DFT results

Sc₂HfAlC (space group P4/mmm) by hybrid DFT (HSE06) → density of states within about 0.4 eV of the Fermi energy 0.320 states/eV per atom, highest Γ-point phonon frequency of the simulation cell 586.9 cm⁻¹
Sr3CaS3O (space group P4/mmm) by DFT-PBEsol → speed of sound (shear waves, polycrystal) 3.288 km s⁻¹, θD^el 377.4 K
CoBiTe (space group Pmn2₁) by DFT-PBEsol (remark: without LO-TO splitting) → ω_max(Γ) 241 cm⁻¹
Ba₂AsCl (space group R3̄m) by PBE0@PBE → computed min. direct gap 2.419 eV
HgSbP (space group Cm) by r2SCAN-L → computed band gap 0.0 eV
SnGeSi (space group P3m1), +2% biaxial strain in the (0001) plane, other dimensions held by DFT (r2SCAN) → softest optical mode frequency at q = 0 (negative if unstable) 49.10 cm⁻¹
Zn2SeTe (space group R-3m) by LAK (remark: doubtful: it includes the strain energy of another functional's geometry) → formation enthalpy -0.3 eV per atom
PdRu7Si4 (space group I-42m), on the lattice of PdPt7Si4 by DFT (r2SCAN) (remark: without LO-TO splitting) → ω_max(Γ) 359 cm⁻¹
MgScInSi (space group Pmmm) by HSE12s → density of states within about 0.2 eV of the Fermi energy 0.383 states/eV per atom, Fermi velocity averaged over the Fermi surface 6.876 10⁵ m/s, VRH shear modulus G 33.99 GPa, VRH-averaged elastic modulus E 87.69 GPa, Poisson's ratio νH in the Hill approximation 0.290, isotropic aggregate VP 5.054 km s⁻¹
Ca₃MgO₄ (space group Cmmm) by DFT (r2SCAN) → formation enthalpy -3.1 eV per atom
MgSb₂ (space group Pna2₁) by HISS+SOC → computed min. direct gap 1.847 eV
TiGeAs (space group P4/nmm) by DFT (LDA) (remark: doubtful: it includes the strain energy of another functional's geometry) → formation enthalpy -0.6 eV per atom
BaPdZn₂Si (space group I4mm), shear strain of +3% between the [110] and [001] directions by DFT-PBEsol → softest optical mode frequency at q = 0 (negative if unstable) 76.62 cm⁻¹
ordered PbSe₀.₅Te₀.₅ (space group R3̄m), +3% equibiaxial strain in (0001), other strain components zero by CHGNet 0.3.0 (machine-learned potential) (remark: without LO-TO splitting) → ω_max(Γ) 96 cm⁻¹
Ti₂CuGe (space group P4/mmm), (001)-plane biaxial strain: -0.5% by hybrid DFT (HSE06) → V/N 15 Å^3/atom
Sr₂LaCu (space group P4mm) by DFT-PBEsol → single-crystal elastic constant C33 33.98 GPa, single-crystal elastic constant C44 12.26 GPa, ħω_p (directional average) 2.559 eV, in-plane Drude plasma frequency 2.589 eV, unscreened plasma frequency along c 2.497 eV, (ρλ)_avg over directions 19.78 10⁻¹⁶ Ω m²